{"compound": "rhombohedral La4Ga2Al", "space_group": "R-3m", "method": "WC", "density of states N(E) averaged over approximately E_F ± 0.2 eV [states/eV per atom]": 1.081}